Computed values

Task: estimate the r²SCAN result for EuHg3 (P63/mmc).
Answer: atomic volume 25.9 Å^3/atom

Q: What does r²SCAN give for Ca3Ti2O7 (Imm2)?
A: The elastic modulus c44 is 86.3 GPa, the elastic modulus c55 is 69.1 GPa and the elastic modulus c66 is 89.3 GPa.

Task: estimate the r2SCAN shifted to the HSE06 gap result for V2O5 (Pbam).
Answer: calculated absorption onset relative to the band gap 0.49 eV, photon energy at which the direct absorption coefficient reaches 10 μm⁻¹ 3.20 eV, linear absorption coefficient (direct transitions, 589 nm) 0.00 per μm and ideal PCE at 0.5 μm absorber thickness (direct transitions only) 3.0 %

Task: estimate the r²SCAN result for BaSrGe3 (Cmcm).
Answer: magnitude of C_Q(Sr) 12.2 MHz and maximum strontium nuclear quadrupole resonance (NQR) frequency 2.04 MHz